C3SiZr4 [P6_3/mmc, #194], H(i)×, 64-atom cell by DFT (LDA) (remark: doubtful) → density of states within about 0.4 eV of the Fermi level 0.218 states/eV per atom
KNi2SeTe [Cmcm, #63] by DFT-HSE06 → density of states within about 0.4 eV of the Fermi level 0.332 states/eV per atom
AsNi2PRh2 [P4mm, #99], Pt(Rh) (next to 1 P), 1 in 8 by DFT-r2SCAN → density of states within about 0.4 eV of the Fermi level 0.264 states/eV per atom
AgBrCl, Va(Cl)× in a sheet, 36-atom cell by DFT (LDA) → density of states within about 0.4 eV of the Fermi level 0.786 states/eV per atom
HfMgRh4Zn2 [P4/mmm, #123] by vdW-DF3-opt1 → density of states within about 0.4 eV of the Fermi level 0.406 states/eV per atom
MgY3N [Pm-3m], neutral Y interstitial, 40-atom cell by r2SCAN-L → density of states within about 0.4 eV of the Fermi level 0.719 states/eV per atom
Nb2S5Te3W2 [P3m1, #156] by r2SCAN+D3(BJ)-ATM → density of states within about 0.4 eV of the Fermi level 0.451 states/eV per atom
Al5Ba5P [P-6m2, #187], Sr(Ba) (9-fold site), 1 in 15 by DFT-r2SCAN → density of states within about 0.4 eV of the Fermi level 0.356 states/eV per atom
AlCaCu2 [R-3m, #166], Cu(i)×, 32-atom cell by DFT-PBEsol → density of states within about 0.4 eV of the Fermi level 0.439 states/eV per atom
AgPt5Zn6 [Cmmm, #65] by DFT-HSE06 → density of states within about 0.4 eV of the Fermi level 0.180 states/eV per atom
MoTa4W5 [P4/mmm, #123] by DFT-r2SCAN → density of states within about 0.4 eV of the Fermi level 0.577 states/eV per atom
As2Pd8Pt [P-1, #2] by SOGGA → density of states within about 0.4 eV of the Fermi level 0.713 states/eV per atom
AlTaTiW [F-43m, #216], Nb(Ti), 1 in 8 by DFT-PBEsol (remark: doubtful) → density of states within about 0.4 eV of the Fermi level 0.761 states/eV per atom
AgHfPt6 [P4/mmm, #123], Ag(Pt)× (next to 2 Ag, 2 Hf and 8 Pt), 32-atom cell by DFT-HSE06 → density of states within about 0.4 eV of the Fermi level 0.577 states/eV per atom
IrPtSi2Y [P4/nmm, #129] by DFT-r2SCAN → density of states within about 0.4 eV of the Fermi level 0.296 states/eV per atom
HfN4Ti4Zr3 [Pm, #6] by HSEsol → density of states within about 0.4 eV of the Fermi level 0.363 states/eV per atom
V6AlSn [Pm-3] by DFT-r2SCAN (remark: doubtful: the average over energy may be far from the value at the Fermi level itself, and can even change the other way) → density of states within about 0.4 eV of the Fermi level 1.362 states/eV per atom
IrLaSr [P3m1, #156] by vdW-DF-cx → density of states within about 0.4 eV of the Fermi level 0.490 states/eV per atom
Ge4Si6W5 [I4mm, #107] by SCAN → density of states within about 0.4 eV of the Fermi level 0.144 states/eV per atom
AlCo2Ni [P4/mmm, #123], Co(Ni)×, 32-atom cell by AM05 → density of states within about 0.4 eV of the Fermi level 1.268 states/eV per atom, spin polarisation near the Fermi level -58.31 %, net spin moment of the cell 22.51 μB, largest spin moment on one atom 1.245 μB
AlV3Zr2 [R-3m, #166], Sn(Al), 1 in 4 by AM05 → density of states within about 0.4 eV of the Fermi level 1.535 states/eV per atom
S4Ti5 [I4/m, #87] by TM → density of states within about 0.4 eV of the Fermi level 0.747 states/eV per atom
orthorhombic Cu2GeSe3 by DFT-r2SCAN → density of states within about 0.4 eV of the Fermi level 0.172 states/eV per atom
Co8Ge [I4/mmm, #139], Va(Co)× (next to 10 Co and 2 Ge), 27-atom cell by DFT-PBEsol → density of states within about 0.4 eV of the Fermi level 1.123 states/eV per atom, spin polarisation near the Fermi level -51.06 %, net spin moment of the cell 33.11 μB, largest spin moment on one atom 1.607 μB